When the (10-11) surface of YAlTeO6 in P-31c is calculated with r²SCAN (remark: may be polar), the surface energy σ is 1.59 J/m².
We ran r²SCAN on a (114)-oriented scheelite-type RuKO<sub>4</sub> surface and found that its surface energy σ is 0.23 J/m².
We ran GGA-PBEsol on the (10-17) surface of SrCu2Ga in R-3m and found that its surface energy σ is 0.98 J/m².
We ran r²SCAN on a (150)-oriented tetragonal Ir<sub>4</sub>MgB<sub>4</sub> surface in P4<sub>2</sub>/n, #86 and found that its surface energy σ is 1.51 J/m².
We ran GGA-PBEsol on a (0001)-oriented AlNb<sub>2</sub>C MAX phase surface in P6<sub>3</sub>/mmc, #194 and found that its surface energy σ is 2.47 J/m².
When a (105)-oriented tetragonal Sn<sub>4</sub>PdLi surface in I4/mcm, #140 is calculated with r2SCAN+rVV10, the surface energy σ is 0.62 J/m².
When a (101)-oriented monoclinic Cd<sub>2</sub>MgTe<sub>3</sub> surface in Cc, #9 is calculated with r²SCAN, the surface energy σ is 0.31 J/m².
We ran r2SCAN+rVV10 on a (110)-oriented orthorhombic Rb<sub>3</sub>PS<sub>4</sub> surface in Pnma, #62 and found that its surface energy σ is 0.33 J/m².
When the (331) surface of In2Ge2O7 in Fd-3m is calculated with r²SCAN (remark: may be polar), the surface energy σ is 1.54 J/m².
We ran r²SCAN on a (331)-oriented orthorhombic Zr<sub>6</sub>Hf<sub>3</sub>N surface in Cmc2<sub>1</sub>, #36 and found that its surface energy σ is 1.89 J/m².
When the (111) surface of Fe2AlSi in Pm-3m is calculated with r²SCAN, the surface energy σ is 1.89 J/m².
We ran r²SCAN on a (01-15)-oriented rhombohedral InPbO<sub>2</sub> surface in R-3m, #166 (remark: perhaps lowered by a distortion) and found that its surface energy σ is 0.50 J/m².
We ran r²SCAN on the (1-14) surface of PrBi7Ti6O24 in P1 and found that its surface energy σ is 0.97 J/m².
We ran r2SCAN+rVV10 on a (110)-oriented tetragonal NbXe<sub>8</sub>I<sub>7</sub>F<sub>56</sub> surface in I4, #79 and found that its surface energy σ is 0.16 J/m².
When a (10-10)-oriented hexagonal Nb<sub>5</sub>S<sub>8</sub> surface in P6<sub>3</sub>/mmc, #194 is calculated with r²SCAN, the surface energy σ is 1.11 J/m².
We ran r²SCAN on a (111)-oriented orthorhombic AlTaGe surface in Fdd2, #43 and found that its surface energy σ is 1.84 J/m².
When a (110)-oriented orthorhombic Ga<sub>3</sub>Ca<sub>7</sub>N<sub>2</sub> surface in Cmmm, #65 is calculated with GGA-PBEsol, the surface energy σ is 0.74 J/m².
When a (01-1)-oriented triclinic In<sub>6</sub>ScBi<sub>17</sub>O<sub>36</sub> surface in P1, #1 is calculated with r²SCAN, the surface energy σ is 0.46 J/m².
We ran r²SCAN on a (20-1)-oriented monoclinic Ga<sub>8</sub>Cu<sub>7</sub>KO<sub>16</sub> surface in C2/m, #12 and found that its surface energy σ is 0.68 J/m².
We ran r²SCAN on the (20-1) surface of thortveitite-type Sc2Ge2O7 in C2/m and found that its surface energy σ is 1.10 J/m².
We ran r²SCAN on a (100)-oriented n = 3 Ruddlesden-Popper Ti<sub>3</sub>Ca<sub>4</sub>O<sub>10</sub> surface and found that its surface energy σ is 1.04 J/m².
When a (100)-oriented tetragonal ZrHf<sub>4</sub>N<sub>5</sub> surface in I4/m, #87 is calculated with r²SCAN, the surface energy σ is 2.11 J/m².
When a (021)-oriented monoclinic In<sub>7</sub>Cu<sub>8</sub>SbSe<sub>8</sub>S<sub>8</sub> surface in C2, #5 is calculated with r²SCAN (remark: may be polar), the surface energy σ is 0.45 J/m².
When a (10-11)-oriented rhombohedral Hf<sub>4</sub>N<sub>3</sub> surface in R3m, #160 is calculated with r²SCAN, the surface energy σ is 2.03 J/m².